According to rev-vdW-DF2, breakdown of MoO2(CH3)I already adsorbed on molybdenum (110) into MoO2I* and CH3* (remark: this method missed its lab check; the barrier may be too low, as DFT didn't follow the whole path) has an activation energy (E_a) relative to the adsorbed reactant state of 0.30 eV. According to RPBE//rev-vdW-DF2, the reaction Ru(cymene)(tmm)* → Ru(tmm)* + cymene* on Ru(0001) (cymene: p-cymene, tmm: trimethylenemethane) (remark: DFT didn't follow the whole path; the saddle is mainly another motion than the bond's breaking; the reactant is unbound in this method, so this means little) has an activation energy (E_a) relative to the adsorbed reactant state of 0.69 eV. At the r2SCAN+rVV10//rev-vdW-DF2 level, Ni(NO)* → Ni* + NO* on the Ni(111) surface (remark: the same calculation in rev-vdW-DF2 missed its lab check; a ligand is bound by another atom than usual) shows an activation energy (E_a) relative to the adsorbed reactant state of 0.24 eV. According to optB88-vdW//rev-vdW-DF2, the dissociation of adsorbed IrH(PF3) into adsorbed Ir(PF3) and H on Ir(111) (remark: the same calculation in rev-vdW-DF2 missed its lab check) has an activation energy (E_a) relative to the adsorbed reactant state of 0.33 eV. At the rev-vdW-DF2 level, the reaction BHF* → BF* + H* on Rh(211) (remark: this method missed its lab check; the saddle is mainly another motion than the bond's breaking) shows an activation energy (E_a) relative to the adsorbed reactant state of 0.02 eV. At the optB88-vdW//rev-vdW-DF2 level, Si2H6* -> SiH3SiH2* + H* on PtSi(011) with Si termination, in the b < a < c setting (remark: the same calculation in rev-vdW-DF2 missed its lab check) shows an activation energy (E_a) relative to the adsorbed reactant state of 0.33 eV and an apparent activation energy relative to the gas-phase reactant of -0.11 eV. At the optB88-vdW//rev-vdW-DF2 level, the decomposition PO* → O* + P* on the Si-terminated RhSi(011) slab (MnP prototype, axes b < a < c) (remark: the same calculation in rev-vdW-DF2 missed its lab check) shows an activation energy (E_a) relative to the adsorbed reactant state of 1.07 eV. According to optB88-vdW//rev-vdW-DF2, the reaction AlH3(N(CH3)3)* → AlH2(N(CH3)3)* + H* on Al-terminated θ-CuAl2(001) precovered with 1.1 dmap per nm² (1.83 nm² cell, dmap: 1-dimethylamino-2-propoxide) (remark: the same calculation in rev-vdW-DF2 missed its lab check on clean surfaces' barriers; the surface itself rearranges) has an activation energy (E_a) relative to the adsorbed reactant state of 0.49 eV and an apparent activation energy relative to the gas-phase reactant of -1.14 eV. According to optB88-vdW//rev-vdW-DF2, the surface reaction COH_ads → OH_ads + C_ads over W(110) (remark: the same calculation in rev-vdW-DF2 missed its lab check) has an activation energy (E_a) relative to the adsorbed reactant state of 0.70 eV. According to optB88-vdW//rev-vdW-DF2, SiI4(ads) → SiI3(ads) + I(ads) on Si-terminated NbSi2(10-12) (remark: the same calculation in rev-vdW-DF2 missed its lab check; it probably has a faster way to split) has an activation energy (E_a) relative to the adsorbed reactant state of 0.15 eV and an apparent activation energy relative to the gas-phase reactant of -0.84 eV. At the r2SCAN+rVV10//rev-vdW-DF2 level, the reaction SiH2I2* → SiHI2* + H* on Si-terminated tetragonal MoSi2(112) precovered with 12.1 O per nm² (1.24 nm² cell) (remark: the same calculation in rev-vdW-DF2 missed its lab check on clean surfaces' barriers; the surface itself rearranges; the layer has a lower arrangement that the search missed; may include a further rebuilding of the surface) shows an activation energy (E_a) relative to the adsorbed reactant state of 1.13 eV and a reverse barrier height, E_b,rev, from products at infinite separation on the surface of 1.74 eV.